Computed values

Task: estimate the r2SCAN meta-GGA result for LiGaSi<sub>2</sub>N<sub>4</sub> in I-4.
Answer: ΔH<sub>f</sub> -1.13 eV per atom

Task: estimate the r2SCAN meta-GGA result for Cs<sub>2</sub>CrTe<sub>2</sub> in Ibam.
Answer: V/N 44.3 Å³/atom

Q: What does r2SCAN+rVV10 give for SrZnF4 in I41/a?
A: The compression modulus is 68 GPa.

Task: estimate the HSE06 hybrid DFT result for Cs<sub>2</sub>InPaO<sub>5</sub> in Imma.
Answer: theoretical energy band gap 3.59 eV

Q: What does r2SCAN meta-GGA give for Ti6Ni7 in R-3m?
A: The theoretical energy band gap is 0.00 eV.

Q: What does HSE06 hybrid DFT give for Zr2I3Br in P21/m?
A: The theoretical energy band gap is 0.57 eV.

Task: estimate the r2SCAN meta-GGA result for Ti3MnN in Pm-3m.
Answer: V/N 13.9 Å³/atom

Task: estimate the r2SCAN meta-GGA result for Sr<sub>3</sub>Fe<sub>3</sub>O<sub>8</sub> in Cm.
Answer: ΔH<sub>f</sub> -2.34 eV per atom

Task: estimate the r2SCAN+rVV10 result for Si<sub>2</sub>O<sub>3</sub>(OH)<sub>2</sub>·2H<sub>2</sub>O in Pna2<sub>1</sub>.
Answer: total magnetic moment per atom 0.00 μ_B/atom

Q: What does r2SCAN+U give for Ba<sub>11</sub>Co<sub>4</sub>O<sub>20</sub> in P422?
A: The ΔH<sub>f</sub> is -2.24 eV per atom.

Q: What does r2SCAN meta-GGA give for NiSn3 in Cmce?
A: The crystal density is 8.08 g/cm³, the signed distance to the hull of all other phases (positive above) is 85 meV per atom, the cohesive energy of the solid is 3.63 eV per atom and the D(E<sub>F</sub>) is 0.37 per eV per atom.

Q: What does r2SCAN meta-GGA give for Sc<sub>3</sub>OsC<sub>4</sub> in Immm?
A: The crystal density is 6.72 g/cm³, the signed distance to the hull of all other phases (positive above) is 2 meV per atom, the cohesive energy of the solid is 6.88 eV per atom and the D(E<sub>F</sub>) is 0.28 per eV per atom.

Q: What does r2SCAN meta-GGA give for LiPbF<sub>3</sub> in Pm-3m?
A: The crystal density is 7.79 g/cm³, the signed distance to the hull of all other phases (positive above) is 25 meV per atom and the cohesive energy of the solid is 4.18 eV per atom.

Task: estimate the r2SCAN meta-GGA result for matlockite-type SrBrF in P4/nmm.
Answer: theoretical minimum vertical gap between the valence and conduction bands 5.85 eV

Q: What does HSE06 hybrid DFT give for Cs<sub>4</sub>BiSbCl<sub>12</sub> in P4/mmm?
A: The theoretical energy band gap is 1.19 eV.

Task: estimate the DFT (PBE) result for Na<sub>2</sub>Hg<sub>2</sub>MnS<sub>4</sub> in P4<sub>2</sub>/n.
Answer: total magnetic moment per atom 0.00 μ_B/atom